DFT results

DFT (r2SCAN) gives CaSn2Sb (#123) an atomic volume of 27.1 Å³/atom. AM05 predicts that TaNb6Pd (#139) has an atomic volume of 17.3 Å³/atom. DFT (r2SCAN) predicts that CuHg2InSe4 (#82) has an atomic volume of 26.9 Å³/atom. DFT (LDA) gives Mo3N2 (#166) an atomic volume of 10.9 Å³/atom. MS2 gives Sn4GeSi3 (#160) an atomic volume of 27.0 Å³/atom. rMS-RPBEl gives MgCa2F6 (P-31m) an atomic volume of 14.4 Å³/atom. hybrid DFT (HSE06) gives CaCuPN (#129) an atomic volume of 14.4 Å³/atom. DFT (r2SCAN) gives Sn2GeSi7 (#160) an atomic volume of 23.1 Å³/atom. DFT (r2SCAN) predicts that BaPdRhGe2 (I-4m2) has an atomic volume of 22.0 Å³/atom. MACE-MPA-0 (machine-learned potential) predicts that La5LiS8 (#82) has an atomic volume of 23.5 Å³/atom. HSE03 predicts that Sc6As2PSe3 (#12) (+2.4% uniaxial strain parallel to [100]) has an atomic volume of 20.2 Å³/atom. DFT (LDA) predicts that Rb4Na2PAs (#187) has an atomic volume of 31.9 Å³/atom.